Q: What does r²SCAN give for TaNb₅InSb (Cmmm)?
A: The heat of formation is -0.18 eV per atom.

Task: estimate the r2SCAN+U result for Cs₄NiO₄ (I4̄).
Answer: volume per atom 24.5 A^3/atom

Task: estimate the r²SCAN result for FeV2S4 (C2/m).
Answer: ρ_calc 4.08 g cm⁻³, energy above the convex hull of competing phases 27 meV/atom, cohesion energy 4.70 eV per atom and D(E_F) 0.11 per eV per atom

Q: What does vdW-DF-cx give for β-Hg (I4/mmm)?
A: The heat of formation is 0.00 eV per atom.